Relaxed structures from a DFT study of the gas-phase ligand exchange MoHF5 + AlH3 → MoH2F4 + AlH2F

They can include metastable forms and fragments. Learned potentials proposed many of the starting structures.

The reactants' complex (1 Al, 5 F, 4 H and 1 Mo atoms, singlet), relaxed in ωB97X-D3(BJ):
11
pbc="F F F"
Mo -1.008 -0.534 0.767
F -0.374 0.471 2.134
F -1.99 -1.285 2.113
F 0.714 -0.52 -0.065
F -0.954 -2.218 0.103
F -1.254 0.986 -0.183
H -2.543 -0.581 0.179
Al 1.791 0.831 -1.191
H 0.827 0.784 -2.46
H 1.631 2.043 -0.169
H 3.159 0.022 -1.227
